Ca3BiAs (Pmmn, orthorhombic) by r2SCAN+rVV10 -> highest mode slope 6.2 cm-1/GPa, highest mode Gruneisen parameter 0.98, least Gruneisen parameter of modes from 50 cm-1 0.6, bulk modulus 41 GPa
ZrSe2 (P6_3mc, hexagonal) by r2SCAN+rVV10 -> volume 26.0 Å³/atom